Calculated properties

compound & case & functional & remark & result \\
\hline
aqueous cleavage of the Si-O bond of Si(CH3)2-O in the ring Si(CH3)2O(SiH2O)3 (a cluster model of a low-k organosilicate) by HF with H3O⁺ & 3 further explicit waters, etchant at 1 mol/L, its parts already together, direct path with no adduct & PBE0-D3(BJ)/SMD//B3LYP-D4 & this method missed its lab check & Gibbs energy barrier at 25 °C (largest rise from the reactants or any minimum reached first) 92.9 kJ/mol; log10 of the Eyring rate per bond in s⁻¹ (25 °C, 1 mol/L of preassociated etchant) -3.5 \\
aqueous Ge–Si oxidation reaction between H2SO5 and the GeH(SiH3)(OH)–SiH3 molecular cluster model of SiGe & 3 further explicit waters, etchant at 1 mol/L, its parts already together, an alternative to the lowest path found, multistep oxidation & PBE0-D3(BJ)/SMD//B3LYP-D4 & this method missed its lab check; ωB97M-V's barriers for Ge and SiGe are far above those from measured etch rates & Gibbs energy barrier at 25 °C (largest rise from the reactants or any minimum reached first) 78.4 kJ/mol \\
aqueous cleavage of the Si-O bond of Si(OH)3-OPO(OH)2 (a cluster model of phosphosilicate glass) by HF with HCl & 3 further explicit waters, etchant at 1 mol/L, its parts already together, an alternative to the lowest path found, associative path & LC-ωPBE-D3(BJ)/SMD//B3LYP-D4 & this method missed its lab check & Gibbs energy barrier at 25 °C (largest rise from the reactants or any minimum reached first) 50.7 kJ/mol \\
aqueous In–P oxidation reaction between Br2 and the In(OH)2(H2O)–PH2 molecular cluster model of InP & 3 further explicit waters, etchant at 1 mol/L, multistep oxidation & ωB97M-V/C-PCM//B3LYP-D4 & this method missed its lab check; rough, as its top isn't a saddle; the metal has fewer neighbors than in many solids, so may react far more easily than its film; the metal may hold too few waters; ωB97M-V's barriers on metals are below measured ones & Gibbs energy barrier at 25 °C (largest rise from the reactants or any minimum reached first) 13.4 kJ/mol; log10 of the Eyring rate per bond in s⁻¹ (25 °C, 1 mol/L of etchant) 10.4 \\
oxidation by H2O2(aq) combined with F⁻ of the germanium-silicon bond in the GeH3-SiH3 cluster used to model SiGe & 3 further explicit waters, etchant at 1 mol/L, its parts already together, multistep oxidation & r²SCAN-D4/SMD//B3LYP-D4 & this method missed its lab check; ωB97M-V's barriers for Ge and SiGe are far above those from measured etch rates & Gibbs energy barrier at 25 °C (largest rise from the reactants or any minimum reached first) 65.3 kJ/mol; log10 of the Eyring rate per bond in s⁻¹ (25 °C, 1 mol/L of preassociated etchant) 1.3 \\
the aqueous cleavage of the Si-O bond of SiF3-OSiH3 (a cluster model of SiO2) by water (helped by HF) & 3 further explicit waters, etchant at 1 mol/L, an alternative to the lowest path found, associative path & r²SCAN-D4/SMD//B3LYP-D4 & this method missed its lab check & Gibbs energy barrier at 25 °C (largest rise from the reactants or any minimum reached first) 42.4 kJ/mol \\
solution-phase oxidation by HO2⁻ of the Si–Si linkage in SiF3–SiH(SiH3)2 (a cluster mimicking silicon, with water as solvent) & 3 further explicit waters, etchant at 1 mol/L, a second alternative to the lowest path found, multistep oxidation & ωB97M-V/C-PCM//B3LYP-D4 & this method missed its lab check; rough, as a constrained structure stands in for a saddle & Gibbs energy barrier at 25 °C (largest rise from the reactants or any minimum reached first) 70.1 kJ/mol \\
In-N bond breaking by acid hydrolysis (H3O⁺, aqueous) in the InF2(H2O)-NHIn(OH)2(H2O) cluster model of InN & 3 further explicit waters, etchant at 1 mol/L, hydrolysis & ωB97M-V/SMD//B3LYP-D4 & this method missed its lab check; the metal has fewer neighbors than in many solids, so may react far more easily than its film; the metal may hold too few waters; ωB97M-V's barriers on metals are below measured ones; forms with a further bridge, which can be much lower, were left out & Gibbs energy barrier at 25 °C (largest rise from the reactants or any minimum reached first) 76.7 kJ/mol; log10 of the Eyring rate per bond in s⁻¹ (25 °C, 1 mol/L of etchant) -0.6 \\
the aqueous cleavage of the Si-N bond of SiF3-N(SiH3)2 (a cluster model of silicon nitride) by F⁻ & 4 further explicit waters, etchant at 1 mol/L, associative path & LC-ωPBE-D3(BJ)/SMD//B3LYP-D4 & this method missed its lab check; ωB97M-V's Si-N barriers are far below those from measured etch rates & Gibbs energy barrier at 25 °C (largest rise from the reactants or any minimum reached first) 45.8 kJ/mol; log10 of the Eyring rate per bond in s⁻¹ (25 °C, 1 mol/L of etchant) 4.8 \\
Si–H bond-breaking reaction of the model silicon cluster Si(SiH3)3-H with OH⁻ in water & no further explicit waters, etchant at 1 mol/L, associative path & PBE0-D3(BJ)/SMD//B3LYP-D4 & this method missed its lab check; with so few waters the barrier may be far off & Gibbs energy barrier at 25 °C (largest rise from the reactants or any minimum reached first) 45.0 kJ/mol; log10 of the Eyring rate per bond in s⁻¹ (25 °C, 1 mol/L of etchant) 4.9 \\
aqueous Cd–Se oxidation reaction between H2O2 and the Cd(OH)(H2O)2–SeH molecular cluster model of CdSe & 3 further explicit waters, etchant at 1 mol/L, multistep oxidation & LC-ωPBE-D3(BJ)/SMD//B3LYP-D4 & this method missed its lab check; the metal has fewer neighbors than in many solids, so may react far more easily than its film; the metal may hold too few waters; ωB97M-V's barriers on metals are below measured ones & Gibbs energy barrier at 25 °C (largest rise from the reactants or any minimum reached first) 140.7 kJ/mol; log10 of the Eyring rate per bond in s⁻¹ (25 °C, 1 mol/L of etchant) -11.9 \\
the aqueous oxidation of the Si-Sb bond of SiH2(OH)-SbH2 (a cluster model of antimony-doped silicon) by H2O2 with HF & 3 further explicit waters, etchant at 1 mol/L, its parts already together, a second alternative to the lowest path found, multistep oxidation & PBE0-D3(BJ)/SMD//B3LYP-D4 & this method missed its lab check & Gibbs energy barrier at 25 °C (largest rise from the reactants or any minimum reached first) 83.9 kJ/mol \\
wet-etch step in which aqueous H2PO4⁻ breaks the Al-O bond of the Al2O3 cluster model Al(OH)2(H2O)-OAl(OH)2(H2O) & 3 further explicit waters, etchant at 1 mol/L, a path on which the metal first binds the new group & r²SCAN-D4/SMD//B3LYP-D4 & this method missed its lab check; the metal has fewer neighbors than in many solids, so may react far more easily than its film; the metal may hold too few waters; ωB97M-V's barriers on metals are below measured ones; forms with a further bridge, which can be much lower, were left out & Gibbs energy barrier at 25 °C (largest rise from the reactants or any minimum reached first) 29.8 kJ/mol; log10 of the Eyring rate per bond in s⁻¹ (25 °C, 1 mol/L of etchant) 7.6 \\
Si-H bond cleavage of cluster Si(GeH3)3-H (SiGe model) by F⁻(aq) with NH4⁺(aq) & 3 further explicit waters, etchant at 1 mol/L, its parts already together, associative path & PBE0-D3(BJ)/SMD//B3LYP-D4 & this method missed its lab check & Gibbs energy barrier at 25 °C (largest rise from the reactants or any minimum reached first) 101.6 kJ/mol; log10 of the Eyring rate per bond in s⁻¹ (25 °C, 1 mol/L of preassociated etchant) -5.0 \\
aqueous Ti(OH)3-OTi(OH)3 + H3PO4 reaction (Ti–O cleavage, TiO2 cluster model) & 1 further explicit water, etchant at 1 mol/L, a path on which the metal first binds the new group & PBE0-D3(BJ)/SMD//B3LYP-D4 & this method missed its lab check; rough, as its top isn't a saddle; B3LYP-D4 and ωB97M-V disagree, so the saddle may be misplaced; the metal has fewer neighbors than in many solids, so may react far more easily than its film; the metal may hold too few waters; ωB97M-V's barriers on metals are below measured ones; forms with a further bridge, which can be much lower, were left out & Gibbs energy barrier at 25 °C (largest rise from the reactants or any minimum reached first) 48.7 kJ/mol; log10 of the Eyring rate per bond in s⁻¹ (25 °C, 1 mol/L of etchant) 4.3 \\
the aqueous cleavage of the B-O bond of B(OH)2-OSi(OH)3 (a cluster model of borosilicate glass) by HF & 1 further explicit water, etchant at 1 mol/L, an alternative to the lowest path found, associative path & ωB97M-V/SMD//B3LYP-D4 & this method missed its lab check & Gibbs energy barrier at 25 °C (largest rise from the reactants or any minimum reached first) 70.0 kJ/mol \\
solution-phase oxidation by HO2⁻ of the Si–Si linkage in SiH(SiH3)2–SiH3 (a cluster mimicking silicon, with water as solvent) & 2 further explicit waters, etchant at 1 mol/L, multistep oxidation & ωB97M-V/C-PCM//B3LYP-D4 & this method missed its lab check & Gibbs energy barrier at 25 °C (largest rise from the reactants or any minimum reached first) 44.1 kJ/mol; log10 of the Eyring rate per bond in s⁻¹ (25 °C, 1 mol/L of etchant) 5.1 \\
reaction of the F⁻ anion with Si(OH)2F–GeH3 (model compound for SiGe) that cleaves the Si–Ge linkage in water & 3 further explicit waters, etchant at 1 mol/L, associative path & ωB97M-V/C-PCM//B3LYP-D4 & this method missed its lab check; ωB97M-V's barriers for Ge and SiGe are far above those from measured etch rates & Gibbs energy barrier at 25 °C (largest rise from the reactants or any minimum reached first) 24.2 kJ/mol; log10 of the Eyring rate per bond in s⁻¹ (25 °C, 1 mol/L of etchant) 8.5 \\
oxidation of the Si–Ge bond in the SiGe cluster model Si(GeH3)(OH)F-GeH3 by HO2⁻ in water & 3 further explicit waters, etchant at 1 mol/L, multistep oxidation & r²SCAN-D4/SMD//B3LYP-D4 & this method missed its lab check; ωB97M-V's barriers for Ge and SiGe are far above those from measured etch rates & Gibbs energy barrier at 25 °C (largest rise from the reactants or any minimum reached first) 40.6 kJ/mol; log10 of the Eyring rate per bond in s⁻¹ (25 °C, 1 mol/L of etchant) 5.7 \\
the aqueous oxidation of the Ge-Si bond of GeH2F-SiH3 (a cluster model of SiGe) by HO2⁻ & 3 further explicit waters, etchant at 1 mol/L, multistep oxidation & DLPNO-CCSD(T)/CBS//B3LYP-D4 plus ωB97M-V/SMD solvation & this method missed its lab check; counts from a minimum that may not be reached; ωB97M-V's barriers for Ge and SiGe are far above those from measured etch rates & Gibbs energy barrier at 25 °C (largest rise from the reactants or any minimum reached first, even off the path) 31.4 kJ/mol; log10 of the Eyring rate per bond in s⁻¹ (25 °C, 1 mol/L of etchant) 7.3 \\
Si-Si bond oxidation of SiH3-SiH3 (silicon cluster model) by HO2⁻ in aqueous solution & 2 further explicit waters, etchant at 1 mol/L, an alternative to the lowest path found, multistep oxidation & LC-ωPBE-D3(BJ)/SMD//B3LYP-D4 & this method missed its lab check & Gibbs energy barrier at 25 °C (largest rise from the reactants or any minimum reached first) 86.5 kJ/mol \\
aqueous WO2(OH)-OWO2OH + H3PO4 reaction (W–O cleavage, WO3 cluster model) & no further explicit waters, etchant at 1 mol/L, an alternative to the lowest path found, a path on which the metal first binds the new group & LC-ωPBE-D3(BJ)/SMD//B3LYP-D4 & this method missed its lab check; the metal has fewer neighbors than in many solids, so may react far more easily than its film; the metal may hold too few waters; ωB97M-V's barriers on metals are below measured ones; forms with a further bridge, which can be much lower, were left out & Gibbs energy barrier at 25 °C (largest rise from the reactants or any minimum reached first) 37.0 kJ/mol \\
HO2⁻ oxidation of the Si–C bond of the low-k organosilicate model cluster Si(OSiH3)(OH)2–CH3 in water & 3 further explicit waters, etchant at 1 mol/L, multistep oxidation & r²SCAN-D4/SMD//B3LYP-D4 & this method missed its lab check & Gibbs energy barrier at 25 °C (largest rise from the reactants or any minimum reached first) 77.5 kJ/mol; log10 of the Eyring rate per bond in s⁻¹ (25 °C, 1 mol/L of etchant) -0.8 \\
aqueous-phase Si–O bond rupture by OH⁻ in a strained SiO2 model (Si(OH)2-O unit of the Si(OH)2O(SiH2O) ring) & 3 further explicit waters, etchant at 1 mol/L, a second alternative to the lowest path found, associative path & PBE0-D3(BJ)/SMD//B3LYP-D4 & this method missed its lab check & Gibbs energy barrier at 25 °C (largest rise from the reactants or any minimum reached first) 45.7 kJ/mol \\